Calculated properties

DFT (r2SCAN) predicts that monoclinic In$_{6}$S$_{7}$ (hexaindium heptasulfide) (P2$_{1}$/m, monoclinic) has a density of 4.98 g/cm³, an energy above competing phases of 23 meV/atom and a cohesive energy of 3.40 eV/atom.
r2SCAN+rVV10 gives the (111) facet of orthorhombic DyScSe$_{3}$ (Pnma, orthorhombic) a surface energy of 0.89 J/m².
DFT (r2SCAN) predicts that monoclinic CsPbO$_{2}$ (C2, monoclinic) has a net moment of 0.00 μB per atom.
DFT (r2SCAN) predicts that the (10-11) surface of Ni3N (P6322) (no spin) has a surface energy of 1.77 J/m².